First-principles data

Compound & Symmetry & System & Functional & Surface energy per unit area [J/m2] \\
\hline
La2Cu2Te & R-3m & (01-12) slab & DFT (r2SCAN) & 0.80 \\
TiV2Tc2 & I4/mmm & (116) slab & DFT (r2SCAN) & 3.13 \\
Mg4Hf7N12 & C2 & (150) slab & DFT (r2SCAN) & 1.79 \\
SbAs3Se6 & P21/m & (20-3) surface & r2SCAN+rVV10 & 0.24 \\